r²SCAN+rVV10 run on La4Ir9Si2 [P-3m1], (10-13) facet finished: surface energy σ = 1.96 J m⁻²